At the HSE12s level, Ba$_6$CaMg(100) (I4/mmm) (15.9 Å slab) shows a work function of 2.5 eV.
According to MS2, substitutional tin on the phosphorus site in CaAuP (P6$_3$/mmc) (1 of 8 replaced) (remark: doubtful) has a net spin moment of the cell of 0.469 μB and a largest spin moment on one atom of 0.071 μB.
According to PBEsol, a (110) film of In$_2$Te (approximately 12 Å thick, with Tl on the outermost In sites) has a work function of 4.1 eV.
According to r2SCAN, a neutral gallium-on-lithium antisite in LiZn$_2$GaSe$_4$ (I-42m) (40-atom simulation cell, with respect to the elemental phases) has a formation energy of 3.5 eV.
According to TM, a neutral hydrogen interstitial in In$_6$AlAs$_6$Sb (R3m) (42-atom simulation cell, with respect to the elemental phases) (remark: doubtful: it includes the strain energy of another functional's geometry) has a formation energy of 0.7 eV.
According to SevenNet-0 (machine-learned potential), WC-type TaN(11-20) (4.4 Å slab) has a surface energy of 2.1 J/m2.
According to HISS, PdTeO$_3$ (P2$_1$/m) has a theoretical widest gap near the Fermi level of 3.014 eV and a theoretical gap between filled and empty levels of 3.014 eV.
At the OFR2 level, HfSiC2 (Pmc21) (remark: doubtful) shows a mean electron effective mass of 0.64 m_e.
At the r2SCAN level, Co$_4$Ni$_2$Al$_9$ (R3) shows a density of states within about 0.4 eV of the Fermi level of 0.605 states/eV per atom and an energy of mixing from Co2Al3 and Ni2Al3 in the P-3m1 structure of -2.235 meV/atom.
According to PBEsol, ScNi5Al4 (P4/mmm) has a formation energy of -0.6 eV/atom.
At the WC level, SrSc$_4$Ni$_5$(110) (P4/mmm) (4.5 Å slab) shows a work function of 2.2 eV.
At the HISS+SOC level, Au$_2$Zn$_2$In (P4/mbm) shows a theoretical band gap of 0.0 eV.
At the HSE03 level, Cr$_2$C(11-20) (R-3m) (4.1 Å slab) (remark: doubtful: it includes the strain energy of another functional's geometry) shows a surface energy of 3.4 J/m2.
At the PBEsol level, P substituting for C (next to 6 Ta) in Zr2Ta2MoC5 (Cm) (1 in 15) shows a substitution energy of 1.2 eV.
At the HSE06 level, In$_5$AlP$_5$As (Pm) shows a theoretical widest gap near the Fermi level of 1.468 eV and a theoretical gap between filled and empty levels of 1.468 eV.
According to r2SCAN, La$_4$Co$_2$Zn$_2$Cd (P2/m) has a formation energy of -0.2 eV/atom.
According to LDA, a neutral vacant vanadium site in VMo (Fd-3m) (32-atom simulation cell) has a density of states within about 0.4 eV of the Fermi level of 0.938 states/eV per atom.
At the TM level, a neutral vacant tellurium site (site 5 of 6) in MgCd$_2$Te$_3$ (Cm) (36-atom simulation cell) shows a theoretical widest gap near the Fermi level of 1.312 eV and a theoretical gap between filled and empty levels of 1.312 eV.
At the r2SCAN+SOC level, the (110) surface of WIr2In (P4/mmm) (12.1 Å film) shows a density of states within about 0.2 eV of the Fermi level of 0.521 states/eV per atom.
According to r2SCAN, substitutional yttrium on the vanadium site in paramontroseite VO$_2$ (1 of 8 replaced) has a density of states within about 0.4 eV of the Fermi level of 0.277 states/eV per atom, a spin polarisation near the Fermi level of 97.64 %, a net spin moment of the cell of 6 μB and a largest spin moment on one atom of 1.027 μB.
At the r2SCAN level, a neutral selenium-on-hafnium antisite in HfPtSe$_2$Te$_2$ (P-3m1) (24-atom simulation cell, with respect to the elemental phases) (remark: doubtful: it includes the strain energy of another functional's geometry) shows a formation energy of 4.2 eV.
At the PBEsol level, BaMgPdAl (R3m) shows a density of states within about 0.4 eV of the Fermi level of 0.758 states/eV per atom.
At the LDA level, a neutral vacant magnesium site in Mg$_2$Zn$_5$Te$_7$ (Imm2) (28-atom simulation cell) shows a largest spin moment on one atom of 0.000 μB.
According to r2SCAN+SOC, ordered Ba$_{0.5}$Sr$_{1.5}$Zn(110) (P4mm) (11.1 Å slab) has a work function of 2.6 eV.